Computed values

Formula, Space group, Method, Remark, Result
CaN4OY4, No. 139, r2SCAN, -, D_calc 5.35 g/cm³; decomposition energy ΔE_d (compound minus competing phases) 18 meV atom⁻¹; cohesive energy 6.25 eV per atom
BeSiSr, No. 194, r2SCAN, -, D_calc 3.19 g/cm³; decomposition energy ΔE_d (compound minus competing phases) 43 meV atom⁻¹; cohesive energy 3.75 eV per atom; density of states at the Fermi level 0.22 per eV per atom
AgCl7Ta, No. 74, r²SCAN+rVV10, the magnetic order is undecided, net magnetization 0.00 μB/atom
V2SbO6, P42/mnm, r²SCAN+U, the magnetic order is undecided, net magnetization 0.00 μB/atom